Computed values

We ran r2SCAN on an oxygen-site vacancy paired with a nitrogen dopant on an oxygen site (V_O–N_O) in m-hafnia (on the O site with 3 Hf neighbours at a mean 2.08 Å and the O site with 3 Hf neighbours at a mean 2.08 Å, net spin 1 μB at charge +2 and 0 μB at charge +1, in a metastable form at charge +1) (remark: one charge is never the lowest (negative U); the host also self-traps holes; such barriers missed their lab check, and real ones can be far lower) and found that its Marcus capture barrier (hole capture at charge +1) is 0.00 eV. When polar Pca2₁ Hf0.25Zr0.75O2 containing Sc on 6.25% of cation sites together with compensating O-site vacancies on 1.56% of O sites (stress-free, one quasi-random Zr23Hf7Sc2O63 cell, uniform polarization reversal with oxygen crossing the cation planes, through Pbcm) is calculated with r2SCAN (remark: not checked against measurements), the switching barrier is 150.2 meV per formula unit, the energy of the reversed state relative to the start, with the dopants left in place is 1.7 meV per formula unit and the spontaneous polarization (half the charge switched along c) is 67.6 μC/cm². We ran vdW-DF2 on hexafluorobutadiene adsorbed on W(110), with half a layer of O in threefold hollows (2×1) (coverage 0.88 per nm², intact) and found that its shortest bond from adsorbate C to surface W is 2.26 Å. When SnO2:I (P42/mnm, 3.12% of the O sublattice, [I] = 1.7×10²¹ cm⁻³) (periodic array of neutral dopants, at the undoped r2SCAN lattice, site symmetry m, no spin-orbit coupling) is calculated with HSE06 on r²SCAN geometries (remark: not checked against measurements; the host is distorted throughout the cell; another form is close in energy, and other methods may prefer it), the Fermi level above the conduction band edge (undoped host with as many electrons in rigid bands) is 1.620 eV and the density of states at the Fermi level (undoped host with as many electrons in rigid bands) is 2.1e+21 per eV per cm³. When a (100) TiO2/HfO2 SL (anatase) (2 and 2 cation planes in turn, stress-free, space group Pmna, the ideal anatase cell's axes) is calculated with PBEsol on r²SCAN+rVV10 geometries (remark: not checked against measurements; functionals give different space groups), the mean Born effective charge of O along a is -2.95 e, the mean Born effective charge of O along b is -2.83 e and the mean Born effective charge of O along c is -2.63 e. When an In atom (bonded to 6 O at 2.12 to 2.30 Å) in In-Zn-O in the amorphous phase (In:Zn at. ratio 2:1) (defect-free, quenched sample 3) is calculated with LAK on r²SCAN geometries (remark: such values missed their lab check, which had only other elements; a learned potential made the glass; the sign means little, as η is near 1), the quadrupole coupling C_Q of ¹¹⁵In is 155 MHz. We ran r²SCAN-D4/SMD//B3LYP-D4 on the aqueous cleavage of the Si-O bond of Si(OH)3-OGe(OH)3 (a cluster model of SiGe's oxide) by H3PO4 with H3O⁺ (3 further explicit waters, etchant at 1 mol/L, its parts already together, associative path) (remark: this method missed its lab check) and found that its Gibbs energy of the reactant complex relative to the separated reactants (25 °C) is 12.6 kJ/mol, its Gibbs energy of the first intermediate relative to the separated reactants (adduct, 25 °C) is 41.1 kJ/mol, its Gibbs energy of the second transition state relative to the separated reactants (H transfer, 25 °C) is 51.2 kJ/mol, its Gibbs energy of the second intermediate relative to the separated reactants (adduct, 25 °C) is 54.5 kJ/mol and its Gibbs energy of the product complex relative to the separated reactants (25 °C) is 16.6 kJ/mol. When an O atom (neighbours Zn at 1.94 Å (which has 4 O), Ga at 2.01 Å (5 O), Zn at 2.12 Å (4 O), In at 2.33 Å (6 O); 3.14 Å from the defect) at an O vacancy (charge +2; the missing O was bonded to 2 Ga and 2 Zn; nearest metals Ga at 1.9 Å, Zn at 2.4 Å, Ga at 2.4 Å, Zn at 2.5 Å and Zn at 3.6 Å) in amorphous multicomponent oxide with In, Ga and Zn cations in a mole ratio of 2:1:3 is calculated with r²SCAN ΔSCF (remark: not checked against measurements; a learned potential made the glass; includes a lasting rearrangement of the glass; without the cell's charged background, about 0.2 eV higher per unit of positive charge), the core-level O 1s binding-energy shift (relative to its element's mean in the defect-free film) is 0.33 eV. When the reaction O-VCl3* + NH3 → O-VCl2(NH2)* + HCl (co-reactant's ligand exchange; following O-H* + VCl4 → O-VCl3* + HCl; the grafted V is bonded to one O and one OH of the surface) on α-cristobalite SiO2(101) with 4.9 single silanols per nm² (1.63 nm² cell) is calculated with r²SCAN+rVV10, the lower bound on the transition state's imaginary frequency is 200 cm-1. When ZrF* → Zr* + F* on the Si-terminated ZrSi2(021) surface (c < a < b setting) is calculated with rev-vdW-DF2 (remark: this method missed its lab check), the activation barrier from the adsorbed reactant is 1.68 eV. When an antimony dopant on a silicon site (Sb_Si) in rhodium silicide in Pnma, orthorhombic (rich limits set by the pure elements or spontaneous vacancies, ignoring other compounds) is calculated with optB86b-vdW on r²SCAN geometries (remark: not checked against measurements), the solution energy (Rh-rich, Sb from bulk Sb) is -0.20 eV and the solution energy (Si-rich, Sb from bulk Sb) is 1.37 eV. We ran LAK on r²SCAN geometries on an O atom (neighbours Zn at 1.95 Å (which has 4 O), Zn at 1.99 Å (5 O), Zn at 2.13 Å (4 O), In at 2.14 Å (3 O); 3.32 Å from the defect) at an O vacancy with one H 4.2 Å away (charge 0; as H on metal; the missing O was bonded to 1 In and 2 Ga; the metals nearest to the vacant site are In at 1.9 Å, Zn at 2.0 Å, In at 2.4 Å, In at 2.5 Å and Ga at 3.4 Å) in amorphous multicomponent oxide with In, Ga and Zn cations in a mole ratio of 4:1:1 (remark: not checked against measurements; a learned potential made the glass; the structure isn't a minimum in HSE06; this form is never the stable one in HSE06) and found that its isotropic ¹⁷O hyperfine coupling is -33.2 MHz, its principal ¹⁷O hyperfine value (smallest in size) is -22.4 MHz, its principal ¹⁷O hyperfine value (middle in size) is -22.6 MHz and its principal ¹⁷O hyperfine value (largest in size) is -54.5 MHz. We ran RPBE on r²SCAN geometries on rhodium diffusion via vacancies in Ru2Al3 in I4/mmm, tetragonal (starting from Rh on Al's site and a vacancy of Al, whose lowest pair has Rh moved to Ru's site, rich limits set by the pure elements or spontaneous vacancies, ignoring other compounds) (remark: the same calculation in r2SCAN missed its lab check; an upper bound; diffusion in real samples may be far faster) and found that its activation energy of diffusion with equilibrium vacancies (Ru-rich) is 2.41 eV and its activation energy of diffusion with equilibrium vacancies (Al-rich) is 3.53 eV. We ran HSE06 on near-interface Ga dangling bond (N3 backbonds) + OH, SiO2 on polar Al0.25Ga0.75N (0.6 Å into the Al0.25Ga0.75N from interface 1, the metal face, (0001), of Al0.25Ga0.75N against SiO2) (remark: one site in one model; one charge is only metastable; a lower structure may be missing; the passivant also bonds to other atoms; this method missed its lab check) and found that its transition level above valence band of Al0.25Ga0.75N (+1/0) is -0.22 eV. We ran r²SCAN on HSE06 geometries on a magnesium dopant on an aluminum site paired with a calcium dopant on an aluminum site (Mg_Al–Ca_Al) in wurtzite aluminum nitride in P63mc, hexagonal (charge -1, spin 1/2, about Cs symmetry, nucleus: Al with 4 N at 1.86 to 1.89 Å, 1.86 Å from the atom with the most spin, mean of 2 alike) (remark: the isotropic part lacks core polarization) and found that its isotropic ²⁷Al hyperfine coupling a is -28.6 MHz and its axial ²⁷Al hyperfine coupling b (A∥ = a + 2b) is 0.69 MHz. When AlH2(N(CH3)3) adsorbed on Al-terminated D023-ZrAl3(110) is calculated with rev-vdW-DF2, the shortest bond from adsorbate Al to surface Al is 2.68 Å, the shortest bond from adsorbate Al to surface Zr is 2.75 Å, the shortest bond from adsorbate H to surface Al is 1.82 Å, the Al-N bond length within the adsorbate is 2.08 Å, the C-N bond length within the adsorbate is 1.49 Å and the longest Al-H bond length within the adsorbate is 1.79 Å. When the reaction Mn(OiPr)* + Cl* → Mn vacancy + MnCl(OiPr)(g) at a top Mn atom (originally bonded to 5 Cl) on (10-14) surface of MnCl2 (1.58 nm² cell) is calculated with RPBE//r²SCAN+rVV10 (remark: not checked against measurements), the desorption energy of the etch product is 0.71 eV. We ran r2SCAN on a Zn atom (bonded to 4 O and 1 H; to 4 O without the defect; 2.24 Å from the defect) at interstitial H (charge -1; as H on metal; nearest metals Zn at 1.7 Å, In at 1.9 Å, Zn at 2.2 Å, In at 2.5 Å and Zn at 2.9 Å) in In-Zn-O in the amorphous phase (In:Zn at. ratio 1:3) (remark: such values missed their lab check; a learned potential made the glass; usually not the lowest form at this charge) and found that its quadrupole coupling C_Q of ⁶⁷Zn is -13.2 MHz and its field-gradient asymmetry η is 0.63. We ran HSE06 on r²SCAN+rVV10 geometries on yttrium-doped wurtzite AlN (8.33% of cation sites) ((0001) film at 0% biaxial strain, one quasi-random Al44Y4N48 cell, lowest unconstrained path found for polarization reversal in 48 formula units) and found that its theoretical band gap (at the transition state) is 4.62 eV. We ran r2SCAN on Y2O3 in Ia-3 (bixbyite-type structure, in tension along [100], other stresses relaxed) (remark: past the first instability in r2SCAN) and found that its true tensile stress (at 24.4% tensile strain) is 35.2 GPa and its true tensile stress (at 25% tensile strain) is 34.9 GPa. We ran ωB97X-V on an intermediate in the gas-phase exchange of ligands between MoHCl4 and BH3 to give MoH2Cl3 and BH2Cl (doublet, with both the old and the new bonds, off the path) and found that its Mo-Cl distance (bond that the reaction breaks) is 2.33 Å, its Mo-Cl Mayer bond order (bond that the reaction breaks) is 0.75, its B-H distance (bond that the reaction breaks) is 1.33 Å, its B-H Mayer bond order (bond that the reaction breaks) is 0.48, its Mo-H distance (bond that the reaction forms) is 1.84 Å and its Mo-H Mayer bond order (bond that the reaction forms) is 0.40. When Ca on Ga's site next to a vacancy of Ga in β-Ga2O3 in C2/m (charge -1, spin 1/2, on the Ga site with 4 O at a mean 1.84 Å and the Ga site with 6 O at a mean 2.00 Å, about C1 symmetry, nucleus: Ga with 5 O at 1.87 to 2.05 Å, 3.85 Å from the atom with the most spin) is calculated with DD-PBE0 on HSE06 geometries (remark: the isotropic part lacks core polarization), the isotropic ⁶⁹Ga hyperfine coupling a is -7.07 MHz and the axial ⁶⁹Ga hyperfine coupling b (A∥ = a + 2b) is 0.65 MHz. We ran r²SCAN+rVV10 on the band of the rock of CH3 bonded to Ga (the lower in wavenumber of 2 such; one mode per cell) at the reacting site after the step GaMe3 → GaMe2* + Me* on bare Mo(110) (1.1 nm² cell) (remark: not checked against measurements; the product may have lower forms) and found that its infrared intensity (per cell, field normal to the surface) is 0.0 km/mol. When gaseous YCl3(PH3) (name: trichloro(phosphine)yttrium) is calculated with binary-encounter-Bethe (BEB) theory on G0W0 levels//ωB97X-D3(BJ) (remark: not checked against measurements), the total electron-impact ionization cross section at 12 eV is 0.402 Å², the total electron-impact ionization cross section at 15 eV is 3.55 Å², the total electron-impact ionization cross section at 20 eV is 8.49 Å², the total electron-impact ionization cross section at 30 eV is 14.7 Å², the total electron-impact ionization cross section at 50 eV is 19.1 Å² and the total electron-impact ionization cross section at 70 eV is 19.7 Å².